Simulation summary

[HSE06 on r2SCAN geometries] amorphous ternary oxide containing gallium and zinc in a mole ratio of 1 to 1, Zn atom (bonded to 4 O; 2.60 Å from the defect) at interstitial H (charge +1; as a hydroxyl; nearest metals Ga at 2.4 Å, Zn at 2.6 Å, Zn at 2.9 Å, Ga at 3.2 Å and Zn at 3.2 Å) (remark: such values missed their lab check; a learned potential made the glass; includes a lasting rearrangement of the glass): quadrupole coupling C_Q of ⁶⁷Zn = 31.1 MHz
[r2SCAN with semicore states] amorphous ternary oxide containing indium and zinc in a mole ratio of 1 to 2, Zn atom (bonded to 4 O at 1.90 to 2.07 Å), quenched, defect-free, sample ID 5 (remark: such values missed their lab check; a learned potential made the glass): quadrupole coupling C_Q of ⁶⁷Zn = 22.7 MHz
[LAK on r2SCAN geometries] amorphous In-Zn oxide (In:Zn = 1:3), Zn atom (bonded to 4 O; 3.82 Å from the defect) at an O vacancy holding one H (charge +1; as H on metal; the missing O was bonded to 1 In and 3 Zn; nearest metals Zn at 1.8 Å, In at 2.1 Å, Zn at 2.5 Å, Zn at 2.6 Å and Zn at 2.9 Å) (remark: such values missed their lab check; a learned potential made the glass; the sign means little, as η is near 1): quadrupole coupling C_Q of ⁶⁷Zn = -15.5 MHz
[r2SCAN with semicore states] amorphous ternary oxide containing indium and zinc in a mole ratio of 1 to 5, Zn atom (bonded to 4 O at 1.93 to 2.11 Å), quenched, defect-free, sample ID 5 (remark: such values missed their lab check; a learned potential made the glass): quadrupole coupling C_Q of ⁶⁷Zn = 22.1 MHz
[HSE06 on r2SCAN geometries] amorphous ternary oxide containing gallium and zinc in a mole ratio of 1 to 5, Zn atom (bonded to 4 O; to 3 O without the defect; 3.98 Å from the defect) at an O vacancy (charge 0; the missing O was bonded to 1 Ga and 3 Zn; nearest metals Zn at 1.6 Å, Ga at 1.6 Å, Zn at 2.4 Å, Zn at 2.4 Å and Ga at 3.2 Å) (remark: such values missed their lab check; a learned potential made the glass): quadrupole coupling C_Q of ⁶⁷Zn = -41.9 MHz
[LAK on r2SCAN geometries] amorphous Ga-Zn oxide (Ga:Zn = 1:2), Zn atom (neighbours O at 1.89, 1.92, 2.04 and 2.06 Å; nearest metal Zn at 2.51 Å; 1.93 Å from the defect) at an O vacancy (charge +2; the missing O was bonded to 1 Ga and 2 Zn; nearest metals Zn at 1.9 Å, Ga at 2.2 Å, Zn at 2.6 Å, Ga at 3.2 Å and Ga at 3.9 Å) (remark: such values missed their lab check; a learned potential made the glass; includes a lasting rearrangement of the glass): quadrupole coupling C_Q of ⁶⁷Zn = -25.7 MHz, field-gradient asymmetry η = 0.53
[HSE06 on r2SCAN geometries] amorphous InGaZnO_x (In/Ga/Zn molar ratio 2/1/3), Zn atom (bonded to 3 O; 3.81 Å from the defect) at interstitial H (charge +1; as a hydroxyl; nearest metals Zn at 2.4 Å, Zn at 2.4 Å, In at 2.5 Å, In at 2.6 Å and In at 2.7 Å) (remark: such values missed their lab check; a learned potential made the glass): quadrupole coupling C_Q of ⁶⁷Zn = 46.4 MHz
[HSE06 on r2SCAN geometries] amorphous ternary oxide containing indium and zinc in a mole ratio of 1 to 1, Zn atom (bonded to 4 O; 3.62 Å from the defect) at an O vacancy holding two H (charge +2; as one H on metal and a hydroxyl; the missing O was bonded to 3 In and 1 Zn; nearest metals Zn at 1.8 Å, In at 2.2 Å, In at 2.3 Å, In at 2.8 Å and In at 3.0 Å) (remark: such values missed their lab check; a learned potential made the glass): quadrupole coupling C_Q of ⁶⁷Zn = 38.7 MHz
[r²SCAN] amorphous InGaZnO_x (In/Ga/Zn molar ratio 1/3/6), Zn atom (bonded to 4 O; 3.66 Å from the defect) at an O vacancy (charge +2; the missing O was bonded to 1 Ga and 3 Zn; nearest metals Zn at 2.0 Å, Zn at 2.1 Å, Zn at 2.1 Å, Ga at 2.5 Å and Zn at 3.2 Å) (remark: such values missed their lab check; a learned potential made the glass): quadrupole coupling C_Q of ⁶⁷Zn = 23.0 MHz, field-gradient asymmetry η = 0.08